(010)-oriented Zr2CoS4 surface (Cm), 7.2 Å thick layer
functional: r²SCAN
net magnetic moment μ: 0.14 μB per atom